Formula  Symmetry  Case  Functional  Remark  Result
triclinic YScTl2Se4  P-1, #2  P-1 configuration  PBEsol  -  cell volume per atom 26.3 A^3/atom
tetragonal Au12InSn2  I4/m, #87  -  PET-OMAD-S (machine-learned potential)  -  lowest Γ-point phonon frequency excluding acoustic modes (imaginary reported as negative) 39.35 cm^-1
tetragonal Cu4In3  I4/mmm, #139  -  MACE-MPA-0 (machine-learned potential)  without LO-TO splitting  highest optical phonon frequency at Γ 165 cm^-1
rhombohedral Ge3Sc2Se3Te3  R3m, #160  (0001)-plane biaxial strain: +3.6%, cell clamped out of plane  r²SCAN+rVV10  -  DOS within ~0.4 eV of EF 0.259 states/eV per atom; E_strained − E_unstrained 22.32 meV/atom; mean in-plane stress σ∥ (positive = tensile) 3.539 GPa
cubic Na9NTe3  Pm-3m, #221  -  PBEsol  -  Poisson's ratio from the Hill-averaged bulk and shear moduli 0.255; longitudinal sound velocity vl (polycrystalline) 3.804 km/s; polycrystalline shear wave velocity 2.182 km/s; θD from the mean sound velocity 245.5 K
monoclinic ZrCo3Ge2Si2  Pm, #6  -  LDA  doubtful: it includes the strain energy of another functional's geometry  E_f -0.41 eV atom⁻¹
orthorhombic Ca4GaTaO8  Cmmm, #65  -  r²SCAN  -  electron effective mass m* 1.30 mₑ
rhombohedral HgZnSeTe  R3m, #160  -  PBEsol  -  lattice parameter a 4.321 Å; lattice parameter c 21.05 Å; theoretical density 6.919 g/cm^3; avg. NN distance rNN 2.541 Å
trigonal W2Si  P-31m, #162  under biaxial strain of +2% in the (0001) plane  PBEsol  -  DOS within ~0.2 eV of EF 0.421 states/eV per atom; E_strained − E_unstrained 4.805 meV/atom; mean in-plane stress σ∥ (positive = tensile) 2.393 GPa
cubic Ba2RuCdO6  Fm-3m, #225  with the lattice vectors of Ba2RuZnO6  vdW-DF2  -  magnetic moment 0.20 μB per atom
monoclinic ScGe2  C2/m, #12  -  r²SCAN  -  cell volume per atom 20.2 A^3/atom
monoclinic C2H6Hg2O6S2  C2/c, #15  P = 6 GPa  r²SCAN+D3(BJ)  -  lowest Γ-point phonon frequency excluding acoustic modes (imaginary reported as negative) 26.17 cm^-1
tetragonal Ba3CaTe4  P4/mmm, #123  -  PET-OMat-S (machine-learned potential)  -  elastic stiffness constant C44 11.64 GPa; Poisson's ratio from the Hill-averaged bulk and shear moduli 0.258; longitudinal sound velocity vl (polycrystalline) 3.312 km/s; polycrystalline shear wave velocity 1.890 km/s; θD from the mean sound velocity 180.0 K
monoclinic FeCo4Pd8  C2/m, #12  P = 8 GPa  PBEsol  -  lattice parameter a 8.302 Å; length of lattice vector b 3.709 Å; lattice parameter c 10.84 Å; theoretical density 11.41 g/cm^3; avg. NN distance rNN 2.569 Å; average distance from the Pd site to its 12 nearest neighbors 2.632 Å
monoclinic In2AlGa5P6Sb2  Pm, #6  -  LDA  doubtful: it includes the strain energy of another functional's geometry  E_f -0.23 eV atom⁻¹
monoclinic Pb2Zr3O8  C2/m, #12  under biaxial strain of +1.5% in the (010) plane  PET-MAD-S 1.6 (machine-learned potential)  -  cell volume per atom 16.5 A^3/atom
NaBaHgBi  F-43m  +1.5% biaxial strain in the (111) plane  LMBJ  -  electron effective mass m* 0.22 mₑ
monoclinic La8As2Sb2SeS3  C2/m, #12  -  PBEsol  -  E_f -1.78 eV atom⁻¹
trigonal LaTiCu2Ni2  P-3m1, #164  -  HSE06  -  DOS within ~0.2 eV of EF 0.440 states/eV per atom
rhombohedral InSbS2  R3m, #160  under biaxial strain of +1.5% in the (0001) plane  rVV10  -  electron effective mass m* 0.27 mₑ
monoclinic HfZrSn2S4Se4  C2/m, #12  -  LDA  doubtful: the gap is so narrow that the bands may be crossed or inverted  theoretical band-gap energy 0.06 eV
V3Se4  P-1  +1.5% uniaxial strain along [100]  r²SCAN  -  DOS within ~0.4 eV of EF 0.467 states/eV per atom; maximum local spin moment 2.009 μB
rhombohedral Ga8As7Sb  R3, #146  with the lattice vectors of In8As7Sb  HSE06  doubtful: the k-points may have missed a band edge, or a crossing of bands  theoretical minimum direct band gap 0.296 eV
cubic Mn3B7O13Br  F-43c, #219  parallel spin alignment  TASK  -  maximum local spin moment 4.644 μB
Be2Ge2P3As  C2  -  WC  -  harmonic average of the effective mass of holes over crystal directions 0.243 mₑ
monoclinic CsScH2P2O8  P21/c, #14  uniaxial strain ε = +3% along [100]  HSEsol+SOC  -  theoretical band-gap energy 6.93 eV
hexagonal BaMg6Ag4  P-6m2, #187  -  HSE06  -  DOS within ~0.4 eV of EF 0.441 states/eV per atom
Pt2S3Te  C2/m  -  rMS-RPBEl  -  DOS within ~0.4 eV of EF 0.132 states/eV per atom
BaCaN4  C2  +4.5% shear strain between [001] and [010]  PBEsol  -  DOS within ~0.2 eV of EF 0.433 states/eV per atom; E_strained − E_unstrained 3.587 meV/atom; tangential stress 1.663 GPa
monoclinic In2O3  C2/m, #12  under biaxial strain of -3% in the (001) plane  r²SCAN  -  E_strained − E_unstrained 22.07 meV/atom; mean in-plane stress σ∥ (positive = tensile) -9.729 GPa
high-pressure clinoenstatite (MgSiO3)  C2/c  -  TASK  doubtful  harmonic average of the effective mass of holes over crystal directions 2.758 mₑ
ZrMoNi2Si4  P4mm  -  r²SCAN  -  DOS within ~0.2 eV of EF 0.692 states/eV per atom